## Si(111), with one H on each top Si atom, etch step (*Si)SiBr3 → *SiBr + SiBr2(g) (SiBr2 leaving), 1.15 nm² cell
HSE06-D3(BJ)//r2SCAN+rVV10 results
remark: r2SCAN+rVV10 missed its lab check on desorption
overall reaction energy to the desorbed products: 2.01 eV
ΔE$_{des}$ of the gaseous product: 0.52 eV

## As + Lu system (two neutral atoms in free space), lowest electronic state found, head-on collision, by centre-of-mass energy
scalar-relativistic CCSD(T) results
remark: not checked against measurements
turning-point distance for a collision energy of 1000 eV: 0.664 Å

## a-Al$_2$O$_3$ with an OH site density of 7.2 sites/nm², inhibitor layer of trimethoxy(phenyl)silane (bound by SiPh(OMe)3 + H* → SiC8H11O2* + CH4O), 1.11 nm² cell
r2SCAN+rVV10 results
remark: this method missed its lab check on layers' densities and losses; one patch of a glass that a learned potential made; sensitive to the site; the slab has a lower form
ΔE$_{rxn}$ per added molecule, 0 → 0.9 nm⁻²: -1.20 eV
ΔE$_{rxn}$ per added molecule, 0.9 → 1.8 nm⁻²: -0.98 eV

## α-cristobalite SiO2(101) with 4.9 single silanols per nm², reaction O-H* + Mn(EtCp)2 → O-Mn(EtCp)* + EtCpH (first ligand exchange), 1.63 nm² cell
HSE06-D3(BJ)//r2SCAN+rVV10 results
remark: not checked against measurements; the gas's spin state is unsure
precursor-state adsorption energy before reaction (negative = bound): -0.84 eV
net reaction energy including product desorption, from separated reactants to separated products: -0.38 eV
reaction energy for the lowest-energy site found, between separated reactants and separated products: -0.92 eV
energy of reaction from isolated reactants to adsorbed products, before any product desorbs: -1.47 eV